| Crystal | Space group | Case | Method | Workfunction [eV] |
|---|---|---|---|---|
| Mo1 Ta1 W2 | P4mm | (110) surface plane, slab thickness = 4.5 Å | DFT (r2SCAN) | 4.6 |